DFT results

| crystal | space group | case | functional | distance from the Pd atom to its nearest neighbour, N (charge -1) [Å] | displacement of the Pd atom from the lattice site (charge -1) [Å] | distance from the Pd atom to its nearest neighbour, N (charge -2) [Å] | displacement of the Pd atom from the lattice site (charge -2) [Å] | distance from the Pd atom to its nearest neighbour, N (charge -3) [Å] | displacement of the Pd atom from the lattice site (charge -3) [Å] |
|---|---|---|---|---|---|---|---|---|---|
| zinc blende BN | - | Pd replacing B (Pd_B) | r2SCAN | 1.90 | 0.09 | 1.92 | 0.02 | 1.95 | 0.02 |
| InAl7N8 | Cm | Pd on Al's site, an ordered alloy, on the 2a site with 4 N neighbours at a mean 1.91 Å | r2SCAN | 2.16 | 0.06 | 2.19 | 0.11 | 2.22 | 0.46 |